DFT results

r2SCAN gives FeInV6 (Pm-3) a PDOS(E_F) of vanadium 3d orbitals per eV per atom of V of 0.72, a PDOS(E_F) of iron 3d orbitals per eV per atom of Fe of 0.48, a PDOS(E_F) of indium 5s orbitals per eV per atom of In of 0.012 and a PDOS(E_F) of indium 5p orbitals per eV per atom of In of 0.083.
r2SCAN+rVV10 gives C12H12CdCl2N2O2 (P-1) a hole mass along an axis tilted 7° from [1−1−1] of 2.7 m_0, a valence-band hole effective mass at an angle of 15° to a of 5.3 m_0 and a hole mass along an axis tilted 8° from [11−1] of 16 m_0.